Fe5CoRh2 (I4/mmm, No. 139), (001)-plane biaxial strain: -2.25%, cell clamped out of plane by HSE06 hybrid DFT → calculated band-gap energy 0.0 eV
GeSi5 (C222, No. 21) by mBEEF → calculated minimum direct band gap 1.005 eV
Rb2TlCl5 (I4mm, No. 107) by TM → threshold energy for strong absorption (10 per micrometer) 2.931 eV, reflectance at 589 nm 10.89 %, index of refraction at 589 nm 1.985, imaginary refractive index (589 nm) 0.001, index of refraction at 193 nm 1.974, imaginary refractive index (193 nm) 0.175
BaAg2InSe4 (I-42m, No. 121) by HSE06 hybrid DFT → formation enthalpy -0.9 eV atom⁻¹
TaNb3C2N2 (P3m1) by MACE-MPA-0 (machine-learned potential) → incompressibility 336 GPa
MnFe2CoNi (P4mm, No. 99) by r2SCAN meta-GGA (remark: doubtful: it includes the strain energy of another functional's geometry) → formation enthalpy 0.1 eV atom⁻¹
CoGaAl (P42/mmc, No. 131), +3% [001] uniaxial strain by HSE06 hybrid DFT → electronic density of states near the Fermi level (within about 0.2 eV) 0.322 states/eV per atom
URuSn5 (P4/mmm, No. 123) by MACE-MPA-0 (machine-learned potential) → V/N 23 Å³/atom